Simulation summary

formula, symmetry, theory, result
K6Po2O, P-3m1, r2SCAN+rVV10, nearest-neighbour bond length d(K–O) 2.59 Å; nearest-neighbour bond length d(K–Po) 3.67 Å
Mg9InBi2, "P4/mmm, #123", r2SCAN, nearest-neighbour bond length d(Mg–In) 3.11 Å; shortest Mg–Mg distance 3.11 Å; nearest-neighbour bond length d(Mg–Bi) 3.20 Å